Simulation summary

Task: estimate the WC result for InAl3Sb4 (P-43m) (at 3 GPa).
Answer: calculated minimum direct energy gap 0.882 eV